{"formula": "GeSSe", "sg": "P3m1", "xc": "PET-MAD-S 1.6+D3(BJ) (machine-learned potential)", "V/N [Å3/atom]": 21.1}